Compound  System  Functional  Remark  Thermodynamic transition level ε(+3/+2) relative to the valence band maximum of amorphous InGaZnO4 [eV]
O vacancy whose neighbors include 2 N in place of 2 O, near the interface of a-Al2O3 on a-InGaZnO4  distance from interface 1 into the amorphous InGaZnO4: 2.4 Å  TASK  one site in one model; a metastable level in HSE06; a nearby site is lower; a lower state of another sort isn't counted; the defect moves or rebonds away from this site; includes a wider rearrangement of the stack; the same calculation in HSE06 missed its lab check  1.16